DFT results

With r2SCAN, we obtain for substitutional Sc on the Ba site (10-fold site) in barium iridate (BaIrO3) (space group C2/c) (1 in 6) a ΔE_sub of -0.21 eV.

Calculations on Cd substituting for Na in Na2RuF6 (space group P-31m) (1 in 6) with r2SCAN (remark: doubtful: the reference from which the result counts may be unsound) yield a ΔE_sub of 1.46 eV.

Calculations on Co substituting for Ni in Cr2NiB2 (space group Immm) (1 in 7) with PBEsol yield a ΔE_sub of -0.08 eV.

Calculations on substitutional Y on the Sr site in AlBaFO4Sr2 (space group I4/mcm) (1 in 8) with HSE06 yield a ΔE_sub of 1.46 eV.